Computed values

At the r²SCAN+rVV10 level, Ga₂OCl₄(010) in P1̄ shows a surface energy of 0.08 J/m².

According to DFT-r2SCAN, brookite TiO₂ in Pbca (gap: HSE06, wavelength: 589, thickness: 500) has a theoretical Kane energy of the transition across the least direct gap of 0.00 eV.

According to DFT-r2SCAN, Mo3CH2 in Immm has a magnetic moment of 0.00 μB per atom.

According to r²SCAN+U, BaTi₄V₆O₂₄ in R3̄ has a density of 3.17 g/cm³ and an energy above competing phases of 6 meV/atom.

At the r²SCAN's bands fitted to HSE06's (with spin-orbit coupling) level, ordered InSe₀.₇₅S₀.₂₅ in P6₃mc shows a band gap of the bands used, in HSE06 with spin-orbit coupling of 1.25 eV.

At the HSE06+D3 level, AuAlSiTe₄ in I4̄ shows a theoretical least direct gap of 2.03 eV, a density of 6.41 g/cm³ and an energy above competing phases of 29 meV/atom.

According to r²SCAN+U, Cu₂Ta₃NbO₁₁ in Cc has a shear modulus of 56 GPa and a Young's modulus of 154 GPa.

According to r²SCAN+U, AlV3O9 in C2/c has a shear modulus of 35 GPa and a Young's modulus of 85 GPa.